How well do first-principles methods describe rutile NbO2 (P42/mnm)?

Formation energy
- measured: -797 kJ/mol, or -2.75 eV/atom (formation enthalpy, rutile type)
- measured: -190.9 kcal/mol, or -2.759 eV/atom (formation enthalpy, tetragonal, TiO2 type, 298 K)
- calculated, the RPA on formation and cohesion (on r²SCAN's orbitals): -2.62 eV/atom
- calculated, RPBE: -2.53 eV/atom
- calculated, MACE-MPA-0 (machine-learned potential): -2.591 eV/atom
- calculated, vdW-DF-cx: -2.732 eV/atom
- calculated, vdW-DF2: -2.849 eV/atom
- calculated, r²SCAN+rVV10: -2.802 eV/atom
- calculated, RPA@r²SCAN: -2.618 eV/atom
- calculated, SevenNet-0 (machine-learned potential): -2.449 eV/atom
- calculated, PBE: -2.542 eV/atom
- calculated, PBEsol: -2.648 eV/atom
- calculated, r2SCAN: -2.742 eV/atom
- calculated, LDA: -2.962 eV/atom
- calculated, SevenNet-l3i5 (machine-learned potential): -2.403 eV/atom

Density
- measured: 5.9 g/cm³ (rutile type)
- calculated, r²SCAN+rVV10: 5.9 g/cm³
- calculated, PBEsol: 5.94 g/cm³
- calculated, r2SCAN: 5.872 g/cm³
- calculated, LDA: 6.044 g/cm³
- calculated, PBE: 5.779 g/cm³

Lattice constant c
- measured: 2.99 Å (rutile type, powder)
- calculated, LDA: 2.873 Å
- calculated, PBEsol: 2.885 Å
- calculated, PBE: 2.917 Å
- calculated, r2SCAN: 2.891 Å